Calculated properties

DFT (r2SCAN) gives Ba4Fe3TiO12 (P3m1) a mass per unit volume of 5.73 g cm⁻³, a decomposition energy (negative if stable) of 83 meV atom⁻¹ and an E_coh per atom of 5.51 eV/atom.